DFT results

Q: What does HSE06 give for Rb3Ca2SbO6 [C2/m]?
A: The calculated Eg (direct) is 4.49 eV and the calculated Eg (with SOC) is 4.31 eV.

Task: estimate the HSE06 result for MgCN2 [R-3m].
Answer: calculated Eg (direct) 5.87 eV, volumetric mass density 2.45 g/cm^3 and decomposition energy ΔEd (compound minus competing phases) -267 meV atom⁻¹

Q: What does HSE06 give for the yttrium aluminum oxide YAlO3 [Pnma]?
A: The calculated Eg (direct) is 7.35 eV and the calculated Eg (with SOC) is 7.33 eV.

Q: What does HSE06 give for Bi2Zn3B7N7 [P3]?
A: The calculated Eg (direct) is 2.82 eV and the calculated Eg (with SOC) is 2.34 eV.